Calculated properties

kinetic Monte Carlo on BEEF-vdW (VASP) gives oxygen adsorbed on Ru(0001) after dosing 3 L O2 at 350 K an O_ads coverage of 0.46 ML.